First-principles data

compound  symmetry  case  theory  result
B2 MgLi  -  -  PET-OMat-S (machine-learned potential)  volume 20.1 A^3/atom
Ru₂Ni  C2/m  (001) in-plane biaxial strain of -1.5%  RPBE  density of electronic states g(E) within roughly 0.2 eV on either side of the Fermi level 1.164 states/eV per atom